Computed values

| Crystal | Space group | Case | Functional | V/N [Å^3/atom] |
|---|---|---|---|---|
| orthorhombic ZnCu2GeS2Te2 | Fmm2 | under 4 GPa | AM05 | 21.1 |